DFT results

trigonal TiNbN2 (P3m1, trigonal) was studied in PBE, where its total DOS at the Fermi energy equals 0.687 states/eV per atom and its mean Fermi speed equals 3.030 10⁵ m/s.